Calculated properties

Dy2Zn17 (R-3m) by r2SCAN → elastic constant (C11) 183 GPa, elastic constant (C12) 59.0 GPa, elastic constant (C13) 47.5 GPa, elastic constant (C33) 194 GPa, elastic constant (C44) 61.7 GPa, elastic constant (C14) -2.9 GPa
Sc(NH3)Cl3 (P-1, #2) by r2SCAN+rVV10 → elastic constant (C11) 34.3 GPa, elastic constant (C12) 7.0 GPa, elastic constant (C13) 10.4 GPa, elastic constant (C22) 31.2 GPa, elastic constant (C23) 11.9 GPa, elastic constant (C33) 33.1 GPa
AgAuTa2S4 (P-3m1, #164) by r2SCAN → elastic constant (C11) 176 GPa, elastic constant (C12) 45.4 GPa, elastic constant (C13) 69.0 GPa, elastic constant (C33) 328 GPa, elastic constant (C44) 14.9 GPa, elastic constant (C14) 0.1 GPa
Ca3Pd3Ge2 (Pnma, #62) by r2SCAN → elastic constant (C11) 98.5 GPa, elastic constant (C12) 52.1 GPa, elastic constant (C13) 47.6 GPa, elastic constant (C22) 117 GPa, elastic constant (C23) 53.7 GPa, elastic constant (C33) 84.6 GPa